| Crystal | System | Theory | Remark | Result |
|---|---|---|---|---|
| adsorbate-free Cu (111) facet | C atom (bonded to O and Co; one of 2 alike) of intact adsorbed dicobalt hexacarbonyl tert-butylacetylene, 0.67 nm⁻² coverage | RPBE ΔSCF on r2SCAN+rVV10 geometries | not checked against measurements; partly dissociated, with a bond stretched by over 18% | core-level C 1s binding-energy shift (relative to C bonded to O and Co in gaseous CCTBA, a mean over 6 such atoms, after adding the adsorbate-free surface's work function) -2.34 eV |
| SiO2/4H-SiC stack with (0001) and (000-1) interfaces | C atom (bonded to 4 Si at 1.75 to 1.88 Å; 2.5 Å from the defect's centre; 1.6 Å into the 4H-SiC from the interface at the Si face (0001) of 4H-SiC) at a C dangling bond (backed by three Si, a C adatom over a second-layer C) with N in place of the C (charge 0; 0.3 Å into the amorphous SiO2 from the interface at the Si face (0001) of 4H-SiC) in a stack | HSE06 ΔSCF | atoms' shifts narrowly missed their lab check; one small model of the interface; atoms move off their sites | change in the same atom's C 1s binding energy on introducing the defect 1.11 eV |
| hydroxylated α-cristobalite SiO2(101) (single silanols, 4.9 OH/nm²) | C atom (in C5H14OSbSeSi; bonded to 3 H and Si; one of 3 alike) of the adsorbed product of the step O-Sb(OEt)2* + Se(SiMe3)2 → O-Sb(OEt)(Se(SiMe3))* + SiMe3(OEt) (earlier: Sb(OEt)3 binds at O-H and loses OEt as EtOH), 0.61 nm⁻² coverage | r2SCAN ΔSCF on r2SCAN+rVV10 geometries | not checked against measurements; the product may have lower forms; less sure, as electrons probably drifted into a level that the hole pulls down | core-level C 1s binding-energy shift (relative to C bonded to 3 H and Si in gaseous Se(SiMe3)2) 0.02 eV; final-state (screening) part of the C 1s shift (relative to C bonded to 3 H and Si in gaseous Se(SiMe3)2) -0.48 eV |
| bare (10-10) face of beta-Si3N4 | C atom (in C6H17HfN3; bonded to 3 H and N; 4.6 Å above the adsorbate-free surface's top heavy atom; one of 3 alike) of reacted Hf(NMe2)4 (split into C6H17HfN3 (on N and Si), H (on N) and C2H6N (on Si)), 0.76 nm⁻² coverage | r2SCAN ΔSCF on r2SCAN+rVV10 geometries | not checked against measurements; other products may be lower | C 1s CLS referenced to C bonded to 3 H and N in free Hf(NMe2)4, average of 8 like atoms 1.47 eV; ground-state (initial-state) contribution to the C 1s binding-energy shift relative to C bonded to 3 H and N in gaseous Hf(NMe2)4, averaged over 8 such atoms 2.46 eV; ΔBE_final(C 1s) vs. gas-phase TDMAHf, C with 3 H and N neighbours, mean over 8 such atoms -0.99 eV |